{"formula": "Hf1 Ru15", "sg": "P6̄m2", "case": "spin-restricted", "xc": "DFT (r2SCAN)", "crystal density [g/cm³]": 12.67, "cohesion energy [eV atom⁻¹]": 6.35, "density of states at the Fermi level [per eV per atom]": 0.852}
{"formula": "Sc4SbTe4", "sg": "C2/m", "xc": "r2SCAN+rVV10", "crystal density [g/cm³]": 5.44, "energy relative to the most stable decomposition products [meV per atom]": 6, "cohesion energy [eV atom⁻¹]": 4.67, "density of states at the Fermi level [per eV per atom]": 0.30}
{"formula": "YLF (LiYF₄)", "xc": "DFT (r2SCAN)", "crystal density [g/cm³]": 4.00, "energy relative to the most stable decomposition products [meV per atom]": -10, "cohesion energy [eV atom⁻¹]": 5.59, "measured": "density = 3.95 g/cm³ (scheelite, single crystal)"}
{"formula": "O6 Pb1 Sn1 Ti2", "sg": "Amm2", "xc": "DFT (r2SCAN)", "crystal density [g/cm³]": 6.40, "energy relative to the most stable decomposition products [meV per atom]": 46, "cohesion energy [eV atom⁻¹]": 5.76}